First-principles data

F3H6La2Y [R-3m, #166] was studied in DFT-PBEsol, where its total (electronic + ionic) dielectric constant equals 14.2.

Within DFT-PBE, SSeTe4Zn6 [C222, #21] (remark: doubtful) is found to have a total (electronic + ionic) dielectric constant of 11.9.

Within DFT-PBEsol, GeO4Si [C2221, #20] is found to have a total (electronic + ionic) dielectric constant of 4.9.

AlGaN3Y [Cc, #9] was studied in DFT-PBEsol, where its total (electronic + ionic) dielectric constant equals 13.2.

Within DFT-PBEsol, LiNbO3-type LiO3Ta is found to have a total (electronic + ionic) dielectric constant of 40.5. Measurements on it find a static permittivity of 43 (298 K).

CdMg2O4Zn [Pm, #6] was studied in DFT-PBEsol, where its total (electronic + ionic) dielectric constant equals 7.9.

AlVC2 [P63mc] was studied in DFT-PBEsol (remark: doubtful), where its total (electronic + ionic) dielectric constant equals 30.5.

Within DFT-r2SCAN, Al2B5GaN8 [Pm, #6] is found to have a total (electronic + ionic) dielectric constant of 9.4.

Within r²SCAN+D4, B1 FNa is found to have a total (electronic + ionic) dielectric constant of 4.6. Experimentally, it has a static permittivity of 5.05.

Within DFT-PBEsol, GeHf2O8Si [I-4, #82] is found to have a total (electronic + ionic) dielectric constant of 16.1.

Within DFT-r2SCAN, Ba2Se3S [Pc] (remark: doubtful) is found to have a total (electronic + ionic) dielectric constant of 10.5.

Within DFT-PBEsol, Cd2Mg2SSe3 [Cm, #8] is found to have a total (electronic + ionic) dielectric constant of 8.6.

C2HfSi [P3m1, #156] was studied in DFT-PBE, where its total (electronic + ionic) dielectric constant equals 17.7.

Within DFT-PBEsol, Ga3AsP2O12 [C2] is found to have a total (electronic + ionic) dielectric constant of 6.1.

BaSrTi2O6 [R3m] was studied in DFT-PBEsol, where its total (electronic + ionic) dielectric constant equals 123.1. Measurements on Ba0.5Sr0.5TiO3 (alloy, Pm-3m) find a static permittivity of 1994 (ceramic, 298 K, at 100 MHz).

Within DFT-r2SCAN, AlB3P4 [P-43m, #215] (remark: doubtful) is found to have a total (electronic + ionic) dielectric constant of 9.5.